First-principles data

Task: estimate the SevenNet-0 (machine-learned potential) result for defect chalcopyrite Ga$_{2}$MgSe$_{4}$.
Answer: B$_{0}$ 33 GPa

Task: estimate the DFT-r2SCAN result for wurtzite CdSe (P63mc) (+1.5% uniaxial strain along [11-20]).
Answer: energy difference ΔE with respect to the unstrained lattice 0.838 meV/atom and uniaxial stress σ (positive in tension) 0.618 GPa